Computed values

formula, space group, case, theory, ionisation energy [eV], expt.
O3 Sn2, -, ultrathin sheet, WC, 5.35, -
(100)-oriented Cd1 Hg4 Se3 Te2 surface, Imm2, 6.7 Å film, DFT (r2SCAN), 5.27, -
(110)-oriented Cs2NaFeCl6 double perovskite surface, Fm-3m, 14.5 Å film, DFT (r2SCAN), 6.66, -
(100)-oriented Mg1 Pb4 S4 Se1 surface, Imm2, 4.1 Å film, hybrid DFT (HSE06), 5.19, -
Al3As2Sb, Pmn21, "(010) surface, 12.4 Å film", hybrid DFT (HSE06), 5.47, -
(001)-oriented In1 Sb1 surface, P4_2/mnm, 11.6 Å film, hybrid DFT (HSE06), 4.85, In1 Sb1 (F-43m): ionisation energy = 4.8 eV (photoemission threshold)
(001)-oriented Ag1 Ga1 O1 S1 surface, P2_1/c, 11.6 Å film, HLE16, 7.66, -
(001)-oriented As1 Ca1 Li1 surface, Pnma, 15.7 Å film, DFT (r2SCAN), 2.66, -
(11-20)-oriented Li1 P1 Sr1 surface, P6_3/mmc, 10.9 Å film, hybrid DFT (HSE06), 3.74, -
InGa2Al2Sb5, Cm, "(010) surface, 6.6 Å film", hybrid DFT (HSE06), 5.10, -
Pb4SnSe2Te3, I4mm, "(100) surface, 6.7 Å film", WC, 4.29, -
(100)-oriented Ac1 H1 O2 surface, P2_1, 17.0 Å film, DFT (r2SCAN), 4.64, -
(100)-oriented Ca1 Mg1 P4 Si2 surface, I-4, 15.8 Å film, DFT (PBEsol), 5.33, -
Mg2 Pb1 S3, -, "film, in (11-20) orientation,, about 8 Å thick (on the ordered crystal's own axes)", optB86b-vdW, 4.95, -
(001)-oriented Ge2 Mg1 O6 Sn1 surface, C2/c, 8.0 Å film, HISS, 7.27, -
BeCN2, I-42d, "(110) surface, 8.1 Å film", DFT (PBEsol), 6.60, -
CoPTe, P21/c, "(010) surface, 5.8 Å film", mBEEF, 5.21, -
(10-11)-oriented H6 Mg2 Sr1 surface, P-31m, 10.0 Å film, DFT (r2SCAN), 5.50, -
(001)-oriented Cs1 Se3 Te1 surface, P2_1/c, 6.5 Å film, r2SCAN+D3(BJ), 3.81, -
(11-20)-oriented Al3 As1 Ga1 N3 surface, P3m1, 4.9 Å film, v2-sregTM, 4.98, -
B1 Cs1 H4, -, "film, in (001) orientation,, about 14 Å thick (on the ordered crystal's own axes)", DFT (PBEsol), 6.38, -
(110)-oriented C2 Cu1 Na1 surface, P4/mmm, 7.9 Å film, PBEsol+D3(BJ), 5.18, -
I6 Sn1 Sr2, C2/m, "ultrathin sheet, 1 layer", optB86b-vdW, 6.28, -
(010)-oriented ordered Hg0.5Zn0.5S surface, Cm, 5.9 Å film, HISS, 6.71, -
Y2CI2, -, sheet, HISS, 5.94, -
(010)-oriented Al1 Ga1 N4 Sc2 surface, C2/m, 6.1 Å film, HISS, 4.93, -
BaSO4, Pnma, "(001) surface, 10.7 Å film", vdW-DF3-opt2, 6.79, -
(11-20)-oriented Ag1 Cl1 surface, R3m, 10.4 Å film, MVS, 6.79, Ag1 Cl1 (Fm-3m): ionisation energy = 6 eV (photoemission threshold)
Cl3 Li1 Zn1, C2/m, "ultrathin sheet, 1 layer", r2SCAN+D3(BJ), 8.25, -
(101)-oriented Ba1 Cl4 Pb1 surface, P4/mmm, 4.1 Å film, optB88-vdW, 6.85, -
(100)-oriented ordered CdS0.8Te0.2 surface, I-4m2, 4.2 Å film, r2SCAN+rVV10, 5.50, -
(11-20)-oriented Cd1 Mg2 O4 Zn1 surface, P3m1, 8.3 Å film, SOGGA, 5.40, -